Simulation summary

At the optB88-vdW//rev-vdW-DF2 level, the reaction CH3CH* → CH3* + CH* on Ru(10-11) (remark: the same calculation in rev-vdW-DF2 missed its lab check) shows an activation barrier relative to the adsorbed reactant of 0.92 eV.

According to HSE06 + one-dimensional multiphonon theory, B incorporated on the Hf sublattice in monoclinic HfO2 (net spin 2 μB at charge +1 and 1 μB at charge 0) (remark: it has rearranged away from the named sites; the same atoms are lower as another defect; the carrier changes its orbital on the way; the host also self-traps holes; from an extrapolated curve; near or past the s-wave limit, so it only shows fast capture; such values missed their lab check badly, and real capture can be far faster) has a direct non-radiative multiphonon capture cross-section for holes at 300 K, defect initially in charge state 0 of 3.7e-16 cm², a direct non-radiative multiphonon capture cross-section for holes at 150 K, defect initially in charge state 0 of 9e-17 cm², a direct non-radiative multiphonon capture cross-section for holes at 450 K, defect initially in charge state 0 of 7.2e-16 cm², a hole trapping coefficient at 300 K via direct multiphonon emission, trap charge state 0 prior to capture of 2.4e-09 cm³/s and a thermal activation energy of σp near 300 K, hole capture by the defect in charge state 0 of 0.05 eV.

At the r²SCAN level, an O atom (bonded to 2 In, 1 Ga and 1 Zn; 3.30 Å from the defect) at an O vacancy (charge 0; the missing O was bonded to 2 Ga and 1 Zn; nearest metals Zn at 1.5 Å, Ga at 1.6 Å, Ga at 2.3 Å, Ga at 2.5 Å and Ga at 3.4 Å) in In-Ga-Zn oxide (amorphous, 2:1:1 metal atomic ratio) (remark: not checked against measurements; a learned potential made the glass; with the core hole its sign may differ) shows a ΔEB(O 1s, initial state) with respect to the pristine-film O average of 0.22 eV and an O 1s binding energy shift in the initial-state approximation, relative to the same atom without the defect of 0.10 eV.

According to r2SCAN+rVV10, fluorinated α-Al2O3(0001) [15.3 bridging F nm⁻², 1.5 O nm⁻² → 2 F each] (1.37 nm² cell) (remark: a rebuilt layer, which a real surface needn't reach) has an initial-state mean Bader charge of the surface aluminum atoms that go on to bond 1 added F of 2.60 e, a Q_Bader (mean, after modification) of surface Al bonded to 1 added F of 2.61 e, an initial average length of the back bonds to fluorine and oxygen left intact by the modification, for surface aluminum that binds 1 of the introduced fluorine atoms of 1.887 Å and a post-modification mean length of intact back-bonds to F and O at surface Al sites with 1 added F of 1.872 Å.

According to rev-vdW-DF2, the reaction Al(acac)(CH3)2* → Al(acac)(CH3)* + CH3* on Al/Co-terminated CoAl(110) (acac: acetylacetonate) (remark: this method missed its lab check; the program warned about an electronic state) has an activation barrier relative to the adsorbed reactant of 0.25 eV and a transition-state energy referenced to the vapour-phase reactant of -1.77 eV.

At the HSE level, S migration by the interstitial mechanism in wurtzite AlN in P63mc (path: the lowest for long-range travel within one plane, charge -2) (remark: depends on the cell's size; a rival form or path lies close; not checked against measurements) shows a migration volume ΔVm = ∂Em/∂P of 6.1 Å3, a biaxial strain sensitivity of the activation energy for migration, (001) plane, tension positive of 128 meV/%, a smallest signed change in migration barrier per unit tensile strain over all orientations, uniaxial stress along [100] of 9 meV/% and a (∂Em/∂ε)_max over orientations, uniaxial stress along [100], tension positive of 74 meV/%.

At the r²SCAN level, an O atom (bonded to 1 Ga and 3 Zn; 1.97 Å from the defect) at interstitial H (charge +1; as a hydroxyl; nearest metals Zn at 2.3 Å, In at 2.5 Å, In at 2.6 Å, Ga at 2.8 Å and Zn at 3.0 Å) in InGaZnO4 (amorphous) (remark: not checked against measurements; a learned potential made the glass; without the cell's charged background, about 0.2 eV higher per unit of positive charge; with the core hole its sign may differ) shows a ΔEB(O 1s, initial state) with respect to the pristine-film O average of -0.19 eV and an O 1s binding energy shift in the initial-state approximation, relative to the same atom without the defect of -0.02 eV.

At the HSE level, regular network Ga-O bond near the interface of a-InGa3Zn2O8 with an a-HfO2 overlayer (2.2 Å into the amorphous InGa3Zn2O8 from interface 1, total charge 0, reaction: Ga-O + H2 → Ga-H + H-O) (remark: one path at one site in one model; the bonds that change differ from those named; not checked against measurements) shows a forward energy barrier of 1.32 eV, a back-reaction barrier, Eb,rev of 1.50 eV and a reaction energy, ΔE of -0.18 eV.